K4(CO3)2·3H2O (C2/c) | r2SCAN | modulus of rigidity (G) 13 GPa | Young's modulus of elasticity 35 GPa
Ag3I6MnO18 (P-1) | r2SCAN | bulk modulus B 45 GPa
O88Sr7Ta32Zn (P312) | HSE06 | calculated VBM–CBM gap 4.9 eV
CaPrAlO4 (I4mm) | r2SCAN | D_calc 5.44 g cm⁻³ | energy above the convex hull of competing phases 18 meV atom⁻¹
In2MgZr (I4/mmm) | r²SCAN+rVV10 | modulus of rigidity (G) 43 GPa | Young's modulus of elasticity 109 GPa
Er2CuAl (P4/mmm) | r2SCAN | modulus of rigidity (G) 43 GPa | Young's modulus of elasticity 108 GPa
Cu2HfS5Sr2 (C2/m) | r2SCAN | V/N 21 Å³ per atom
CaCuMg3 (212) (Pnma) | r2SCAN | surface energy γ 0.8 J/m²
CaSi2Y (Amm2) | r2SCAN | V/N 22 Å³ per atom
Bi15S48Sc16Ta (R3) | HSEsol (remark: the magnetic order is undecided) | max. atomic moment 0.93 μB | μ0M 0.01 T
zinc blende GaN | an optimally tuned hybrid with spin-orbit coupling | calculated VBM–CBM gap 3.3 eV; vs experiment: band gap = 3.23 eV (β, 300 K, direct)
Hf4MnN2 (Cmcm) | r2SCAN | D_calc 12.84 g cm⁻³ | energy above the convex hull of competing phases 62 meV atom⁻¹ | cohesive energy (E_coh) 6.60 eV/atom | electronic density of states at the Fermi level N(EF) 0.39 per eV per atom